amorphous SiO2 with 4.1 OH/nm², band of the bend of OH bonded to Si (mixed with the motion of the slab's own bonds; the higher in wavenumber of 2 such; one mode per cell) at the reacting site before the step O-H* + SiMe3Cl → O-SiMe2Cl* + CH4, 1.5 nm² cell
functional: rev-vdW-DF2
remark: not checked against measurements; one small patch, and a learned potential made the glass; less sure, as it couples to atoms that were held
infrared band strength per cell for out-of-plane polarisation: 87 km/mol